Computed values

Within r²SCAN, Al3CuPd2 (space group No. 123) is found to have a phonon-limited resistivity at 300 K of 8.6 μΩ cm.
MgZr3 (space group I4/mmm) was studied in r²SCAN+D3(BJ) (remark: doubtful: the average over energy may be far from the value at the Fermi level itself, and can even change the other way), where its density of states within about 0.2 eV of the Fermi level equals 0.749 states/eV per atom.
Al5B2P2As5 (space group No. 160) was studied in LDA (remark: doubtful: it includes the strain energy of another functional's geometry), where its formation energy equals -0.19 eV per atom.
KBa2PO (space group P4/mmm) was studied in MACE-MPA-0 (machine-learned potential) (remark: without LO-TO splitting), where its highest zone-center phonon equals 352 cm⁻¹.